Calculated properties

We ran r²SCAN ΔSCF on an Y substitutional in Si-I (charge +1, atom: Si with 3 Si at 2.35 to 2.36 Å and 1 Y at 2.86 Å, 2.9 Å from the defect) (remark: such values missed their lab check; one k-point can split like atoms by about 0.3 eV; the frozen core may make Si's shifts 10 to 20% too large) and found that its core-level Si 2p binding-energy shift (relative to the perfect crystal) is -0.53 eV, its initial-state part of the Si 2p shift (relative to the perfect crystal) is -0.50 eV and its final-state (screening) part of the Si 2p shift (relative to the perfect crystal) is -0.03 eV. We ran HSE06 ΔSCF on r²SCAN geometries on interstitial O complexed with interstitial O in quartz (SiO₂) (P3₂21) (charge -2, atom: Si with 5 O at 1.67 to 1.76 Å, 1.5 Å from the defect) (remark: such values missed their lab check; the frozen core may make Si's shifts 10 to 20% too large) and found that its core-level Si 2p binding-energy shift (relative to the perfect crystal) is -2.59 eV. We ran r²SCAN ΔSCF on HSE06 geometries on a Si atom (bonded to 2 N at 1.75 to 1.82 Å and 2 Si at 2.30 to 2.47 Å; 0.8 Å from the defect's centre; 3.9 Å into the amorphous Si3N4 from the interface at the Ga face (0001) of GaN) at an N vacancy (charge -1; 3.7 Å into the amorphous Si3N4 from the interface at the Ga face (0001) of GaN) in a stack of Si₃N₄ on the polar planes of GaN (remark: atoms' shifts narrowly missed their lab check; one small model of the interface; includes a wider rearrangement of the stack; atoms move off their sites; the frozen core made Si's shifts 12% too large in test molecules) and found that its core-level Si 2p binding-energy shift (relative to the mean line inside the amorphous Si3N4 without the defect) is -2.28 eV. We ran HSE06 ΔSCF on a Si atom (bonded to 4 O at 1.59 to 1.63 Å; 2.7 Å from the defect's centre; 2.2 Å into the amorphous SiO2 from the interface) at an O vacancy (charge +2; 3.0 Å into the amorphous SiO2 from the interface) in a stack of amorphous SiO₂ film on amorphous InGaZnO₄ (remark: atoms' shifts narrowly missed their lab check; one small model of the interface; includes a wider rearrangement of the stack; atoms move off their sites; the frozen core made Si's shifts 12% too large in test molecules; not converged with the cell's size) and found that its core-level Si 2p binding-energy shift (relative to the mean line inside the amorphous SiO2 without the defect) is 0.83 eV. We ran PBEsol ΔSCF on HSE06 geometries on a Si atom (bonded to 4 O at 1.53 to 1.69 Å; 1.5 Å from the defect's centre; 3.7 Å into the amorphous SiO2 from the interface at the Si face (0001) of 4H-SiC) at an O dangling bond (backed by one Si) (charge -1; 3.4 Å into the amorphous SiO2 from the interface at the Si face (0001) of 4H-SiC) in a stack of SiO₂ on the basal planes of 4H-SiC (remark: atoms' shifts narrowly missed their lab check; one small model of the interface; the frozen core made Si's shifts 12% too large in test molecules) and found that its core-level Si 2p binding-energy shift (relative to the same atom without the defect) is -2.31 eV, its initial-state part of the Si 2p shift (relative to the same atom without the defect) is -2.23 eV and its final-state (screening) part of the Si 2p shift (relative to the same atom without the defect) is -0.08 eV. We ran r²SCAN ΔSCF on HSE06 geometries on a Si atom (bonded to 4 O at 1.61 to 1.63 Å; 5.2 Å from the defect's centre; 1.4 Å into the amorphous SiO2 from the interface) at interstitial H (charge -1; 0.7 Å into the amorphous SiO2 from the interface) in a stack of SiO₂/Si₀.₇₅Ge₀.₂₅(001) strained to Si (remark: atoms' shifts narrowly missed their lab check; one small model of the interface; the alloy is an ordered stand-in; the frozen core made Si's shifts 12% too large in test molecules) and found that its core-level Si 2p binding-energy shift (relative to the same atom without the defect) is -0.33 eV. We ran PBEsol ΔSCF on HSE06 geometries on a Si atom (bonded to 1 F at 1.59 Å, 1 O at 1.62 Å and 2 Si at 2.33 to 2.36 Å; bonded to the added F; 0.8 Å into the Si from the interface) at a Si dangling bond (backed by two Si and one O) with added F (charge 0; 0.2 Å into the Si from the interface) in a stack of structural model 3 of SiO₂ on (001)-oriented Si (remark: atoms' shifts narrowly missed their lab check; one small model of the interface; the frozen core made Si's shifts 12% too large in test molecules) and found that its core-level Si 2p binding-energy shift (relative to the same atom without the defect) is 0.95 eV, its initial-state part of the Si 2p shift (relative to the same atom without the defect) is 0.81 eV and its final-state (screening) part of the Si 2p shift (relative to the same atom without the defect) is 0.14 eV. We ran r²SCAN ΔSCF on 4H-SiC (P6₃mc) (4H polytype, atom: Si with 4 C at 1.88 to 1.89 Å) (remark: such values missed their lab check) and found that its core-level Si 2p binding-energy shift (relative to the mean over Si's sites in the perfect crystal) is -0.02 eV.